- reaction Rh(MeCp)(chd)* → Rh(chd)* + (MeCp)* on Rh(211), chd: 1,3-cyclohexadiene: r2SCAN+rVV10//rev-vdW-DF2 (remark: the same calculation in rev-vdW-DF2 missed its lab check; no saddle, as the path falls straight to the products; the slab's lower magnetic state isn't used) barrier along the proposed path, relative to the adsorbed reactant 0.13 eV, highest energy on the proposed pathway, relative to the vapor-phase reactant -3.57 eV
- *SiH₂F₂ → *SiHF₂ + *H on Mo₃Si(110) (Si-terminated): r2SCAN+rVV10//rev-vdW-DF2 (remark: the same calculation in rev-vdW-DF2 missed its lab check; no saddle was found on the path; the top lies below the separated reactants or products) barrier along the proposed path, relative to the adsorbed reactant 0.28 eV, highest energy on the proposed pathway, relative to the vapor-phase reactant -1.37 eV
- Al(CH₃CH(CH₂)CH₃)2Cl → Al(CH₃CH(CH₂)CH₃)Cl + CH₃CH(CH₂)CH₃ (all species adsorbed, CoAl(110), Al/Co termination): rev-vdW-DF2 (remark: this method missed its lab check; no saddle, as the path falls straight to the products) barrier along the proposed path, relative to the adsorbed reactant 0.04 eV, highest energy on the proposed pathway, relative to the vapor-phase reactant -2.04 eV
- Al(CH₃)Cl* → AlCl* + CH₃* on Al/Ir-terminated IrAl(110): r2SCAN+rVV10//rev-vdW-DF2 (remark: the same calculation in rev-vdW-DF2 missed its lab check; no saddle was found on the path) barrier along the proposed path, relative to the adsorbed reactant 0.21 eV
- reaction Al(CH3CH(CH2)CH3)2(Me-amd)* → Al(CH3CH(CH2)CH3)2* + Me-amd* on Al-terminated RuAl(100), Me-amd: N,N'-dimethylacetamidinate: RPBE//rev-vdW-DF2 (remark: no saddle was found on the path; the reactant is unbound in this method, so this means little; the top lies below the separated reactants or products) barrier along the proposed path, relative to the adsorbed reactant -0.03 eV
- the reaction Ru(CH3C(CH2)CHC(CH2)CH2)* → Ru* + CH3C(CH2)CHC(CH2)CH2* on Ru(10-15): optB88-vdW//rev-vdW-DF2 (remark: the same calculation in rev-vdW-DF2 missed its lab check; an earlier saddle may be higher; no saddle, and the path may rise further) barrier along the proposed path, relative to the adsorbed reactant 0.58 eV
- detachment of CO from surface-bound Co(CO), with both CO and Co staying adsorbed, on Co/Si-terminated CoSi(100): r2SCAN+rVV10//rev-vdW-DF2 (remark: the same calculation in rev-vdW-DF2 missed its lab check; the energy of spin polarization is rev-vdW-DF2's; no saddle, as the path falls straight to the products; the slab's lower magnetic state isn't used) barrier along the proposed path, relative to the adsorbed reactant 0.37 eV
- the reaction Ta(HBr)NBr2* → TaNBr2* + HBr* on N-terminated ε-TaN(10-11): rev-vdW-DF2 (remark: this method missed its lab check; no saddle, as the path falls straight to the products; the top lies below the separated reactants or products) barrier along the proposed path, relative to the adsorbed reactant -0.03 eV
- reaction CuCl* → Cu* + Cl* on Al-terminated θ-CuAl2(001) precovered with 4.1 CH3 per nm², cell cross-section 1.46 nm^2: rev-vdW-DF2 (remark: this method missed its lab check on clean surfaces' barriers; the surface itself rearranges; an adsorbed state may be short-lived; it may split as it lands; no saddle, as the path falls straight to the products) barrier along the proposed path, relative to the adsorbed reactant 0.04 eV
- splitting of adsorbed SiHCH₃ into adsorbed SiCH₃ and one hydrogen adatom on the silicon-terminated (101̄1) plane of hexagonal MoSi₂: RPBE//rev-vdW-DF2 (remark: no saddle was found on the path) barrier along the proposed path, relative to the adsorbed reactant 0.01 eV
- bond scission of adsorbed WO₂Br₂ that gives WOBr₂* and O* on tungsten (110): RPBE//rev-vdW-DF2 (remark: a bond is so stretched that an adsorbate may be little more than its pieces; the barrier may be far too high, as the path may not begin at the reactant's lowest pose; no saddle, as the path falls straight to the products; further bonds break past the saddle) barrier along the proposed path, relative to the adsorbed reactant 0.64 eV
- reaction NiI* → Ni* + I* on Ni-terminated δ-Ni2Si(100) (axes b < a < c): optB88-vdW//rev-vdW-DF2 (remark: the same calculation in rev-vdW-DF2 missed its lab check; no saddle was found on the path) barrier along the proposed path, relative to the adsorbed reactant 0.69 eV
- the reaction Al(EtCp)I* → Al(EtCp)* + I* on Al/Ni-terminated NiAl(110): r2SCAN+rVV10//rev-vdW-DF2 (remark: the same calculation in rev-vdW-DF2 missed its lab check; no saddle was found on the path) barrier along the proposed path, relative to the adsorbed reactant 0.00 eV
- the reaction SiH2I* → SiH2* + I* on Si-terminated NiSi2(111): RPBE//rev-vdW-DF2 (remark: no saddle, as the path falls straight to the products) barrier along the proposed path, relative to the adsorbed reactant 0.58 eV
- SiH₂Cl₂(ads) → SiH₂Cl(ads) + Cl(ads) on Si-terminated IrSi(011) (axes b < a < c): rev-vdW-DF2 (remark: this method missed its lab check; no saddle was found on the path; further bonds break past the saddle) barrier along the proposed path, relative to the adsorbed reactant 0.02 eV, highest energy on the proposed pathway, relative to the vapor-phase reactant -0.42 eV
- reaction TiF* → Ti* + F* on Si-terminated C54-TiSi2(111) precovered with 8.8 Si per nm², cell cross-section 1.36 nm^2: RPBE//rev-vdW-DF2 (remark: the surface itself rearranges; no saddle was found on the path) barrier along the proposed path, relative to the adsorbed reactant 0.99 eV, highest energy on the proposed pathway, referenced to products adsorbed on separate slabs 0.24 eV, difference in the proposed energy profile's maximum, precovered minus clean surface, with the gas phase as energy zero -0.10 eV
- decomposition of the SiCl adsorbate to Cl and Si adatoms on molybdenum (111): r2SCAN+rVV10//rev-vdW-DF2 (remark: the same calculation in rev-vdW-DF2 missed its lab check; no saddle was found on the path) barrier along the proposed path, relative to the adsorbed reactant 0.00 eV
- Co(CO)(NO)* → Co(NO)* + CO* on Si-terminated CoSi₂(111): optB88-vdW//rev-vdW-DF2 (remark: the same calculation in rev-vdW-DF2 missed its lab check; no saddle, as the path falls straight to the products) barrier along the proposed path, relative to the adsorbed reactant 0.81 eV
- the reaction SiI2CH3* → SiICH3* + I* on Si-terminated PtSi(011) (axes b < a < c): RPBE//rev-vdW-DF2 (remark: no saddle, as the path falls straight to the products) barrier along the proposed path, relative to the adsorbed reactant 0.49 eV
- Mo((CH₃)₃CNH₂)(NH)(ad) → Mo(NH)(ad) + (CH₃)₃CNH₂(ad) (β-Mo₂N(001) slab, Mo/N termination): r2SCAN+rVV10//rev-vdW-DF2 (remark: the same calculation in rev-vdW-DF2 missed its lab check; no saddle, and the path may rise further) barrier along the proposed path, relative to the adsorbed reactant 0.38 eV
- dissociation of Al(CH₃CH(CH₂)CH₃)(CH₃)* into Al(CH₃)* and CH₃CH(CH₂)CH₃* on Al-terminated Al₃Ti(110): r2SCAN+rVV10//rev-vdW-DF2 (remark: the same calculation in rev-vdW-DF2 missed its lab check; no saddle, as the path falls straight to the products; the top lies below the separated reactants or products) barrier along the proposed path, relative to the adsorbed reactant -0.01 eV
- reaction Rh(CH3NC(CH2)NCH3)* → Rh* + CH3NC(CH2)NCH3* on Si-terminated MnP-type RhSi(011) (axes b < a < c): optB88-vdW//rev-vdW-DF2 (remark: the same calculation in rev-vdW-DF2 missed its lab check; no saddle was found on the path) barrier along the proposed path, relative to the adsorbed reactant 1.08 eV
- the reaction SiH3F* → SiH2F* + H* on Ni/Si-terminated NiSi(111): RPBE//rev-vdW-DF2 (remark: no saddle was found on the path; the reactant is unbound in this method, so this means little) barrier along the proposed path, relative to the adsorbed reactant 0.21 eV
- the reaction Co(CH3C(O)CHC(CH2)O)(acac)* → Co(acac)* + CH3C(O)CHC(CH2)O* on Co(0001), acac: acetylacetonate: r2SCAN+rVV10//rev-vdW-DF2 (remark: the same calculation in rev-vdW-DF2 missed its lab check; its magnetic state may differ from rev-vdW-DF2's; no saddle, and the path may rise further) barrier along the proposed path, relative to the adsorbed reactant 0.29 eV
- reaction Al(C2H5)2(Cp)* → Al(C2H5)2* + (Cp)* on Al-terminated γ-TiAl(110): rev-vdW-DF2 (remark: this method missed its lab check; no saddle was found on the path; a reactant or product has no intact minimum; further bonds break past the saddle) barrier along the proposed path, relative to the adsorbed reactant 0.24 eV, highest energy on the proposed pathway, relative to the vapor-phase reactant -0.95 eV
- HBr* + * → Br* + H* on Si-terminated Mo₅Si₃(110), with * a surface site: r2SCAN+rVV10//rev-vdW-DF2 (remark: the same calculation in rev-vdW-DF2 missed its lab check; no saddle was found on the path) barrier along the proposed path, relative to the adsorbed reactant 0.00 eV, highest energy on the proposed pathway, relative to the vapor-phase reactant -0.31 eV
- the reaction SiH2I2* → SiHI2* + H* on Si-terminated TaSi2(10-12): RPBE//rev-vdW-DF2 (remark: it probably has a faster way to split; no saddle was found on the path; the top lies below the separated reactants or products) barrier along the proposed path, relative to the adsorbed reactant -0.13 eV, highest energy on the proposed pathway, relative to the vapor-phase reactant -0.07 eV
- Al(CH₃)₂I* → Al(CH₃)I* + CH₃* on Al-terminated Al₃Ta(110): r2SCAN+rVV10//rev-vdW-DF2 (remark: the same calculation in rev-vdW-DF2 missed its lab check; no saddle was found on the path; the top lies below the separated reactants or products) barrier along the proposed path, relative to the adsorbed reactant 0.09 eV, highest energy on the proposed pathway, relative to the vapor-phase reactant -1.70 eV
- surface reaction TiNI(ads) → TiN(ads) + I(ads) on TiN(100) with mixed N/Ti termination: rev-vdW-DF2 (remark: this method missed its lab check; no saddle was found on the path) barrier along the proposed path, relative to the adsorbed reactant 1.03 eV
- I atom transfer from adsorbed SiHI to the Si-terminated (112) surface of tetragonal WSi₂, leaving SiH*: optB88-vdW//rev-vdW-DF2 (remark: the same calculation in rev-vdW-DF2 missed its lab check; no saddle was found on the path) barrier along the proposed path, relative to the adsorbed reactant 0.11 eV